formula  symmetry  system  method  result
LiMg2In3  P4/mmm  spin-orbit: if heavy  DFT-r2SCAN  phonon-limited resistivity at 300 K along the best direction in r2SCAN, with any correction for spin-orbit coupling 6.41 μΩ cm; ratio of the highest to the lowest resistivity by direction in r2SCAN, with any correction for spin-orbit coupling 1.62; phonon-limited resistivity at 77 K by Ziman's formula in r2SCAN, with any correction for spin-orbit coupling 1.43 μΩ cm; rise of the phonon-limited resistivity with temperature at 300 K in r2SCAN, with any correction for spin-orbit coupling 0.351 % per K; Drude lifetime of the electrons at 300 K in r2SCAN, with any correction for spin-orbit coupling 9.6 fs; plasma energy in r2SCAN, with any correction for spin-orbit coupling 8.31 eV
YCu2Si2  I4/mmm  spin-orbit: if heavy  DFT-r2SCAN  phonon-limited resistivity at 300 K along the best direction in r2SCAN, with any correction for spin-orbit coupling 9.57 μΩ cm; ratio of the highest to the lowest resistivity by direction in r2SCAN, with any correction for spin-orbit coupling 1.05; phonon-limited resistivity at 77 K by Ziman's formula in r2SCAN, with any correction for spin-orbit coupling 1.24 μΩ cm; rise of the phonon-limited resistivity with temperature at 300 K in r2SCAN, with any correction for spin-orbit coupling 0.389 % per K; Drude lifetime of the electrons at 300 K in r2SCAN, with any correction for spin-orbit coupling 19.1 fs; plasma energy in r2SCAN, with any correction for spin-orbit coupling 5.10 eV
In3Se2 (indium selenide)  R-3m  -  DFT-r2SCAN  phonon-limited resistivity at 300 K along the best direction in r2SCAN, with any correction for spin-orbit coupling 41.48 μΩ cm
Rh2InP (rhodium indium phosphide)  Pmmn  spin-orbit: if heavy  DFT-r2SCAN  phonon-limited resistivity at 300 K along the best direction in r2SCAN, with any correction for spin-orbit coupling 11.20 μΩ cm; ratio of the highest to the lowest resistivity by direction in r2SCAN, with any correction for spin-orbit coupling 2.29; phonon-limited resistivity at 77 K by Ziman's formula in r2SCAN, with any correction for spin-orbit coupling 2.81 μΩ cm; rise of the phonon-limited resistivity with temperature at 300 K in r2SCAN, with any correction for spin-orbit coupling 0.356 % per K; Drude lifetime of the electrons at 300 K in r2SCAN, with any correction for spin-orbit coupling 11.8 fs; plasma energy in r2SCAN, with any correction for spin-orbit coupling 5.27 eV
ScTiB4  Pmmm  spin-orbit: if heavy  DFT-r2SCAN  phonon-limited resistivity at 300 K along the best direction in r2SCAN, with any correction for spin-orbit coupling 7.90 μΩ cm; ratio of the highest to the lowest resistivity by direction in r2SCAN, with any correction for spin-orbit coupling 1.32; phonon-limited resistivity at 77 K by Ziman's formula in r2SCAN, with any correction for spin-orbit coupling 0.24 μΩ cm; rise of the phonon-limited resistivity with temperature at 300 K in r2SCAN, with any correction for spin-orbit coupling 0.546 % per K; Drude lifetime of the electrons at 300 K in r2SCAN, with any correction for spin-orbit coupling 23.9 fs; plasma energy in r2SCAN, with any correction for spin-orbit coupling 4.84 eV
intermetallic Cu7Zn2Al  Cmmm  -  DFT-r2SCAN  phonon-limited resistivity at 300 K along the best direction in r2SCAN, with any correction for spin-orbit coupling 3.71 μΩ cm
Sc9Mg3O2 (scandium magnesium oxide)  P-3m1  -  DFT-r2SCAN  phonon-limited resistivity at 300 K along the best direction in r2SCAN, with any correction for spin-orbit coupling 71.67 μΩ cm
Y4N3 (yttrium nitride)  R-3m  spin-orbit: if heavy  DFT-r2SCAN  phonon-limited resistivity at 300 K along the best direction in r2SCAN, with any correction for spin-orbit coupling 21.46 μΩ cm; ratio of the highest to the lowest resistivity by direction in r2SCAN, with any correction for spin-orbit coupling 6.02; phonon-limited resistivity at 77 K by Ziman's formula 2.26 μΩ cm; rise of the phonon-limited resistivity with temperature at 300 K in r2SCAN, with any correction for spin-orbit coupling 0.437 % per K; Drude lifetime of the electrons at 300 K in r2SCAN, with any correction for spin-orbit coupling 20.4 fs; plasma energy in r2SCAN, with any correction for spin-orbit coupling 2.84 eV
Zr2BeSi2As2  P-4m2  spin-orbit: if heavy  DFT-r2SCAN  phonon-limited resistivity at 300 K along the best direction in r2SCAN, with any correction for spin-orbit coupling 15.31 μΩ cm; ratio of the highest to the lowest resistivity by direction in r2SCAN, with any correction for spin-orbit coupling 5.18; phonon-limited resistivity at 77 K by Ziman's formula in r2SCAN, with any correction for spin-orbit coupling 1.80 μΩ cm; rise of the phonon-limited resistivity with temperature at 300 K in r2SCAN, with any correction for spin-orbit coupling 0.415 % per K; Drude lifetime of the electrons at 300 K in r2SCAN, with any correction for spin-orbit coupling 39.3 fs; plasma energy in r2SCAN, with any correction for spin-orbit coupling 2.44 eV
Co3Cu2Al9  P63/mmc  spin-orbit: if heavy  DFT-r2SCAN  phonon-limited resistivity at 300 K along the best direction in r2SCAN, with any correction for spin-orbit coupling 19.08 μΩ cm; ratio of the highest to the lowest resistivity by direction in r2SCAN, with any correction for spin-orbit coupling 2.51; phonon-limited resistivity at 77 K by Ziman's formula in r2SCAN, with any correction for spin-orbit coupling 2.46 μΩ cm; rise of the phonon-limited resistivity with temperature at 300 K in r2SCAN, with any correction for spin-orbit coupling 0.396 % per K; Drude lifetime of the electrons at 300 K in r2SCAN, with any correction for spin-orbit coupling 31.5 fs; plasma energy in r2SCAN 2.55 eV
Rb3Au3Zn4  P-3m1  spin-orbit: if heavy  the Boltzmann equation for a metal (on r2SCAN's electron-phonon coupling, with PBEsol's spin-orbit correction)  phonon-limited resistivity at 300 K along the best direction in r2SCAN, with any correction for spin-orbit coupling 16.16 μΩ cm; ratio of the highest to the lowest resistivity by direction in r2SCAN, with any correction for spin-orbit coupling 98.85; Drude lifetime of the electrons at 300 K in r2SCAN, with any correction for spin-orbit coupling 10.6 fs; resistivity at 300 K of a square wire 8 nm wide in r2SCAN, with any correction for spin-orbit coupling 27.3 μΩ cm
Mg2Ti3AlB12 (magnesium titanium aluminum boride)  P6/mmm  spin-orbit: if heavy  DFT-r2SCAN  phonon-limited resistivity at 300 K along the best direction in r2SCAN, with any correction for spin-orbit coupling 6.60 μΩ cm; ratio of the highest to the lowest resistivity by direction in r2SCAN, with any correction for spin-orbit coupling 3.27; phonon-limited resistivity at 77 K by Ziman's formula in r2SCAN, with any correction for spin-orbit coupling 0.19 μΩ cm; rise of the phonon-limited resistivity with temperature at 300 K 0.606 % per K; Drude lifetime of the electrons at 300 K in r2SCAN, with any correction for spin-orbit coupling 36.7 fs; plasma energy in r2SCAN, with any correction for spin-orbit coupling 3.94 eV
V2MoRu  Fm-3m  spin-orbit: if heavy  DFT-r2SCAN  phonon-limited resistivity at 300 K along the best direction in r2SCAN, with any correction for spin-orbit coupling 15.26 μΩ cm; ratio of the highest to the lowest resistivity by direction in r2SCAN, with any correction for spin-orbit coupling 1.00; phonon-limited resistivity at 77 K by Ziman's formula in r2SCAN, with any correction for spin-orbit coupling 1.45 μΩ cm; rise of the phonon-limited resistivity with temperature at 300 K in r2SCAN, with any correction for spin-orbit coupling 0.393 % per K; Drude lifetime of the electrons at 300 K in r2SCAN, with any correction for spin-orbit coupling 20.0 fs; plasma energy in r2SCAN, with any correction for spin-orbit coupling 4.01 eV
Ni4Al3Ge (nickel aluminum germanide)  Im-3m  spin-orbit: if heavy  DFT-r2SCAN  phonon-limited resistivity at 300 K along the best direction in r2SCAN, with any correction for spin-orbit coupling 8.29 μΩ cm; ratio of the highest to the lowest resistivity by direction in r2SCAN, with any correction for spin-orbit coupling 1.00; phonon-limited resistivity at 77 K by Ziman's formula in r2SCAN, with any correction for spin-orbit coupling 1.26 μΩ cm; rise of the phonon-limited resistivity with temperature at 300 K in r2SCAN, with any correction for spin-orbit coupling 0.366 % per K; Drude lifetime of the electrons at 300 K in r2SCAN, with any correction for spin-orbit coupling 13.4 fs; plasma energy in r2SCAN, with any correction for spin-orbit coupling 6.63 eV
La5GaSe4 (lanthanum gallium selenide)  I4/m  -  DFT-r2SCAN  phonon-limited resistivity at 300 K along the best direction in r2SCAN, with any correction for spin-orbit coupling 30.24 μΩ cm
intermetallic GaAl4  I4/m  spin-orbit: if heavy  DFT-r2SCAN  phonon-limited resistivity at 300 K along the best direction in r2SCAN, with any correction for spin-orbit coupling 3.40 μΩ cm; ratio of the highest to the lowest resistivity by direction in r2SCAN, with any correction for spin-orbit coupling 1.07; phonon-limited resistivity at 77 K by Ziman's formula in r2SCAN, with any correction for spin-orbit coupling 0.46 μΩ cm; rise of the phonon-limited resistivity with temperature at 300 K in r2SCAN, with any correction for spin-orbit coupling 0.379 % per K; Drude lifetime of the electrons at 300 K in r2SCAN, with any correction for spin-orbit coupling 10.1 fs; plasma energy in r2SCAN, with any correction for spin-orbit coupling 11.65 eV